First-principles data

| Compound | System | Theory | Remark | Shift due to doping of the lowest-energy minority-spin level arising from the splitting of the valence band maximum (VBM) [eV] | Share of the valence-band-edge spectral weight in its lowest-energy split component (minority spin) [%] | Shift of the second-lowest minority-spin VBM-derived level upon doping [eV] | Spectral weight of the second-lowest-energy component of the split valence band maximum in the minority-spin channel [%] |
|---|---|---|---|---|---|---|---|
| Ce_Zn-doped Zn2SnO4 (P4122) at 6.25% site fraction, 1.5×10²¹ Ce/cm³ | charge-neutral periodic doping, site bonded to 4 oxygen atoms, cell fixed to the undoped r2SCAN lattice, dopant site symmetry 2, no spin-orbit interaction | r2SCAN | not checked against measurements | -0.135 | 36 | -0.008 | 54 |